Simulation summary

crystal	case	functional	remark	result
O vacancy with added N near the amorphous HfO₂/amorphous In₃GaZn₂O₈ interface	0.5 angstroms inside the In₃GaZn₂O₈ (amorphous) from interface 2	HSE06	one site in one model; the defect moves or rebonds away from this site; a lower structure may be missing; not checked against measurements	energy change on passivation, atoms exchanged with N₂ molecules, Fermi level at midgap of amorphous In₃GaZn₂O₈ (negative if exothermic) 1.86 eV; ΔE_pass for NH₃ → passivated defect + 3/2 H₂, E_F at midgap of a-In₃GaZn₂O₈ (negative = exothermic) 2.97 eV
an O vacancy with added N near the interface of SiO2 on the polar faces of 4H-SiC	0.7 Å into the amorphous SiO2 from interface 2, the C face, (000-1), of 4H-SiC against SiO2	HISS	one site in one model; not checked against measurements	reaction energy of defect passivation against molecular N₂, with the Fermi level half the band gap above the 4H-SiC valence band edge (positive if endothermic, negative if exothermic) 0.33 eV; passivation ΔE (exothermic negative) for reaction with NH₃ giving off 3/2 H₂, Fermi level at gap center of 4H-SiC 1.56 eV
an O vacancy with added N near the interface of orthorhombic Hf0.5Zr0.5O2(100) on amorphous Al2O3	0.7 Å into the amorphous Al2O3 from interface 1	HSE06	one site in one model; a lower structure may be missing; not checked against measurements	reaction energy of passivation, atoms exchanged with N₂ molecules (negative if exothermic), E_F at gap center of orthorhombic Hf₀.₅Zr₀.₅O₂ 2.37 eV; passivation reaction energy (negative if exothermic) from NH3, releasing 3/2 H2 (Fermi level at mid-gap of orthorhombic Hf0.5Zr0.5O2) 3.48 eV
V_O–N complex near the a-Al₂O₃/1L-MoS₂ interface	1.5 angstroms inside the Al₂O₃ (amorphous) from interface 1	HISS	one site in one model; includes a wider rearrangement of the stack; a lower structure may be missing; not checked against measurements	ΔE of passivation with a N₂ molecular reference at E_F = E_midgap(1L MoS₂), negative = exothermic 2.96 eV; passivation reaction energy (negative if exothermic) from NH3, releasing 3/2 H2 (Fermi level at mid-gap of monolayer MoS2) 4.18 eV